crystal & system & theory & remark & result \\
\hline
CCCHCO adsorbed on the Mo (110) facet & - & r²SCAN+rVV10//rev-vdW-DF2 & the same calculation in rev-vdW-DF2 missed its lab check & formation energy referenced to gas-phase CH4, H2O and H2 3.87 eV \\
NBN adsorbed on the Rh (111) facet & - & r²SCAN+rVV10//rev-vdW-DF2 & the same calculation in rev-vdW-DF2 missed its lab check; the slab's lower magnetic state isn't used & formation energy referenced to gas-phase NH3, BH3 and H2 0.00 eV \\
Cl occupying the oxygen site in a-InGaZnO4 cooled from the melt at 3 K/ps & O site originally coordinated by Zn (1.99 Å) and two In (2.03, 2.05 Å), E_F at the CBM, referenced to ½Cl2 and ½O2 & HSE06 (relaxed in HSE06) & a learned potential made the glass; not checked against measurements; one site in one model; includes a lasting rearrangement of the glass & E^f (q = -1) 2.67 eV \\
PH2 on Co/Si-terminated CoSi(100) & - & RPBE//rev-vdW-DF2 & the same calculation in rev-vdW-DF2 missed its lab check & E_f (vs. PH3(g), H2(g)) -0.76 eV \\
Ti(CH3)Cl adsorbed on the (110) facet of Al3Ti with Al as the terminating layer & - & optB88-vdW//rev-vdW-DF2 & the same calculation in rev-vdW-DF2 missed its lab check & ΔE_form (ref. Ti(s), CH4(g), HCl(g), H2(g)) -1.67 eV \\
H* on Ru(0001) with 9.8 pre-adsorbed NH* per nm² & simulation cell of 1.02 nm² in the surface plane & rev-vdW-DF2 & this method missed its lab check on clean surfaces & energy of formation from H2(g) -0.18 eV; adsorption energy penalty vs. the clean surface (positive = weaker binding) 0.44 eV \\
H_i defect in amorphous In-Ga-Zn oxide, cation ratio In:Ga:Zn = 3:1:1 & averaged over sites, E_F = CBM, ½H2 reference & HISS & a learned potential made the glass; not checked against measurements & E^f (q = +1) -0.65 eV; formation energy of the defect with charge -1 (non-hydride configurations excluded at charge -1) 0.96 eV \\
SiN(CH3)2 adsorbed on the (110) facet of Mo5Si3 with Si as the terminating layer & - & r²SCAN+rVV10//rev-vdW-DF2 & the same calculation in rev-vdW-DF2 missed its lab check & E_form using CH4, NH3, SiH4 and H2 gases as references 0.72 eV \\
incorporated water (one molecule, as H2O or two hydroxyls) in amorphous In-Ga-Zn-O with [In]:[Ga]:[Zn] = 4:1:1 & at a site beside a void where it rests at charge 0 as two hydroxyls, with O bonded to Ga at 2.04 Å, In at 2.34 Å, In at 2.38 Å, and O bonded to In at 2.21 Å, In at 2.24 Å, In at 2.28 Å, Fermi level at the conduction band minimum, against water vapour & HSE06 (relaxed in HSE06) & a learned potential made the glass; not checked against measurements, and a related check on crystals missed; without dispersion; one site in one model & E^f (q = 0) -0.97 eV \\
Ti(NH3)Br on N/Ti-terminated TiN(100) & - & RPBE//rev-vdW-DF2 & the same calculation in rev-vdW-DF2 missed its lab check & ΔE_form (ref. Ti(s), HBr(g), NH3(g), H2(g)) -0.96 eV \\
Mo(HCl)(NH2)Cl2 bound to the (001) face of β-Mo2N terminated by both molybdenum and nitrogen & - & optB88-vdW//rev-vdW-DF2 & the same calculation in rev-vdW-DF2 missed its lab check; some starts fell apart, so it may be short-lived & ΔE_form (ref. Mo(s), HCl(g), NH3(g), H2(g)) -4.64 eV \\
CH2CHCHC adsorbed on Al/Sc-terminated Al3Sc(111) & - & rev-vdW-DF2 & this method missed its lab check & E_f (vs. CH4(g), H2(g)) 4.16 eV \\
TiF(ads) on Si-terminated TiSi2(111), C54 phase & - & RPBE//rev-vdW-DF2 & the same calculation in rev-vdW-DF2 missed its lab check & formation energy with Ti(s), HF(g) and H2(g) as reference states -2.27 eV \\
OH adsorbed on the silicon-terminated (112) face of tetragonal MoSi2 already covered with 7.3 oxygen atoms per square nanometer & simulation cell of 1.24 nm² in the surface plane & r²SCAN+rVV10//rev-vdW-DF2 & the same calculation in rev-vdW-DF2 missed its lab check on clean surfaces; the surface itself rearranges; the layer rearranges into a lower form than its reference; the layer has a lower arrangement that the search missed; may include a further rebuilding of the surface & E_f (vs. H2O(g), H2(g)) -1.88 eV; adsorption energy penalty vs. the clean surface (positive = weaker binding) -0.41 eV \\
CH2CN adsorbed on the Cu (111) facet & - & optB88-vdW//rev-vdW-DF2 & the same calculation in rev-vdW-DF2 missed its lab check & formation energy referenced to gas-phase CH4, NH3 and H2 3.56 eV \\
N_O defect in a-In-Ga-O (In/Ga = 1/2) & O site originally coordinated by two Ga (1.89, 2.10 Å) and two In (2.21, 2.24 Å), Fermi level at the CBM, relative to ½N2 and ½O2 & r2SCAN & a learned potential made the glass; not checked against measurements, and a related check on crystals missed; one site in one model & E^f (q = +1) 5.04 eV; E^f (q = -1) 3.75 eV \\
CHC adsorbed on the N-terminated (10-11) surface of ε-TaN & - & optB88-vdW//rev-vdW-DF2 & the same calculation in rev-vdW-DF2 missed its lab check & E_f (vs. CH4(g), H2(g)) 1.85 eV \\
F_O in a-In2O3 & n-type limit (E_F at the CBM), ½F2 and ½O2 reservoirs, O site with pre-defect bonds to In of 2.12, 2.12, 2.18 and 2.25 Å & HSE06 (relaxed in HSE06) & a learned potential made the glass; not checked against measurements; one site in one model; the ion has left its site, so it's more like an interstitial near a neutral vacancy & E^f (q = -1) 1.62 eV \\
CHCCH on Ni/Si-terminated NiSi(111) with 10.4 preadsorbed Si atoms per nm² & simulation cell of 1.16 nm² in the surface plane & RPBE//rev-vdW-DF2 & the same calculation in rev-vdW-DF2 missed its lab check on clean surfaces; the surface itself rearranges & E_f (vs. CH4(g), H2(g)) 4.47 eV; adsorption energy penalty vs. the clean surface (positive = weaker binding) 0.21 eV \\
CHCC(O)CHC adsorbed on the Ir (211) facet & - & rev-vdW-DF2 & this method missed its lab check & formation energy referenced to gas-phase CH4, H2O and H2 5.34 eV \\
fluorine incorporated in place of oxygen in an amorphous oxide of In, Ga and Zn in the atomic ratio 2:1:3 & O site originally coordinated by two Zn (1.94, 1.97 Å) and two In (2.12, 2.27 Å), Fermi level at the CBM, relative to ½F2 and ½O2 & DD-PBE0 & a learned potential made the glass; not checked against measurements; one site in one model & E^f (q = +1) -0.60 eV \\
substitutional Si at the C site near the interface between SiO2 and the polar faces of 4H-SiC & 0.4 Å into the 4H-SiC from interface 2, the C face, (000-1), of 4H-SiC against SiO2, at a site bonded to 4 Si, Fermi level at the VBM of 4H-SiC, against Si and graphite & r2SCAN & one site in one model; includes a wider rearrangement of the stack; not checked against measurements & defect formation energy E_f for q = +2 4.87 eV \\
Ni(Me-amd) adsorbed on Al/Ni-terminated NiAl(110) precovered with 5.3 Al(CH3) per nm² & 0.94 nm² cell, Me-amd: N,N'-dimethylacetamidinate & RPBE//rev-vdW-DF2 & the same calculation in rev-vdW-DF2 missed its lab check on clean surfaces; an adsorbed state may be short-lived & ΔE_form (ref. Ni(s), CH4(g), NH3(g), H2(g)) 7.26 eV; adsorption energy penalty vs. the clean surface (positive = weaker binding) 1.72 eV \\
O interstitial in amorphous Ga-Zn-O (Ga:Zn = 1:2) & at a site where it rests at charge 0 as a peroxide ion, with O bonded to Zn at 1.97 Å, Zn at 2.04 Å, Zn at 2.20 Å, and O bonded to Zn at 2.01 Å, Ga at 2.20 Å, Zn at 2.50 Å, Fermi level at the conduction band minimum, against ½O2 & HSE06 (relaxed in HSE06) & a learned potential made the glass; not checked against measurements, and a related check on crystals missed; one site in one model & E^f (q = 0) 0.41 eV; E^f (q = -1) -0.23 eV \\